Simulation summary

NbPdS₃ (Pm) by r²SCAN+rVV10 (remark: the magnetic order is undecided) → total magnetic moment per atom 0.03 μB/atom